First-principles data

| Formula | Symmetry | Theory | Remark | Result |
|---|---|---|---|---|
| CoGe | P21/c | r2SCAN | - | largest atomic moment 0.59 μB; magnetisation 0.00 T; size of the spin polarisation at Fermi level 0.00 %; lead of parallel spins over the best other order -6 meV per magnetic atom |
| triclinic GdBi3O6 | P-1, triclinic | r2SCAN+rVV10 | - | largest atomic moment 6.88 μB; magnetisation 0.00 T; lead of parallel spins over the best other order -1 meV per magnetic atom |
| trigonal CrGe4 | P-3m1, trigonal | r2SCAN | - | largest atomic moment 2.81 μB |
| orthorhombic CeCoInCl6 | Pnn2, orthorhombic | r2SCAN+U | - | largest atomic moment 2.69 μB; magnetisation 0.00 T |
| Ti4Te5 | P1 | r2SCAN+rVV10 | - | largest atomic moment 1.19 μB; magnetisation 0.00 T; lead of parallel spins over the best other order -32 meV per magnetic atom |
| trigonal SnNbSe4 | P312, trigonal | r2SCAN+rVV10 | the magnetic order is undecided | largest atomic moment 0.53 μB; magnetisation 0.07 T; size of the spin polarisation at Fermi level 52 %; lead of parallel spins over the best other order 0.0 meV per magnetic atom |
| BeMnAl2O6 | I41/amd | HSE06 | - | largest atomic moment 2.49 μB; magnetisation 0.00 T; lead of parallel spins over the best other order -34 meV per magnetic atom |
| tetragonal Mn(NH2)2 | P42/nmc, tetragonal | r2SCAN+rVV10 | - | largest atomic moment 3.95 μB; magnetisation 0.00 T; lead of parallel spins over the best other order -151 meV per magnetic atom |